Calculated properties

LaIr3B2 (space group P6/mmm)
functional: PET-MAD-S 1.6 (machine-learned potential)
ΔHf: -0.71 eV atom⁻¹

NaAlSi (space group F-43m)
functional: r2SCAN
remark: doubtful: it includes the strain energy of another functional's geometry
ΔHf: 0.03 eV atom⁻¹

cubic Zn2SiO4 (space group No. 227)
functional: PBEsol
ΔHf: -2.01 eV atom⁻¹
experiment: Zn2SiO4 (R-3): formation enthalpy = -1636.7 kJ/mol (298 K)

tetragonal Sb3AlP4 (space group No. 115)
functional: PET-OMAD-S (machine-learned potential)
ΔHf: 0.24 eV atom⁻¹

Li4SeS (space group R-3m), 2 + 2 superlattice
functional: r2SCAN
ΔHf: -1.47 eV atom⁻¹

tetragonal RhPtAgAl3 (space group No. 99)
functional: PET-OMat-S (machine-learned potential)
ΔHf: -0.69 eV atom⁻¹

cubic CdZn3O4 (space group No. 215)
functional: SevenNet-l3i5 (machine-learned potential)
ΔHf: -1.30 eV atom⁻¹

tetragonal TiTaB2 (space group No. 123)
functional: MACE-MPA-0 (machine-learned potential)
ΔHf: -0.55 eV atom⁻¹

A15 Nb3Ir
functional: revPBE
ΔHf: -0.43 eV atom⁻¹

WMoC (space group R3m)
functional: PBEsol
ΔHf: -0.09 eV atom⁻¹

tetragonal Ga3As2Sb (space group No. 119)
functional: r²SCAN+D3(BJ)
ΔHf: -0.34 eV atom⁻¹

tetragonal WVC2 (space group No. 115)
functional: SCAN
ΔHf: 0.27 eV atom⁻¹

AlB2N2P (space group I-4m2)
functional: PBEsol
ΔHf: -0.69 eV atom⁻¹

cubic La3YN (space group No. 221)
functional: MACE-MPA-0 (machine-learned potential)
ΔHf: -0.52 eV atom⁻¹

trigonal InGaAlP3 (space group No. 156)
functional: PET-OMAD-S+D3(BJ) (machine-learned potential)
ΔHf: -0.32 eV atom⁻¹

rhombohedral TaWMoC2 (space group No. 160)
functional: r2SCAN
ΔHf: -0.15 eV atom⁻¹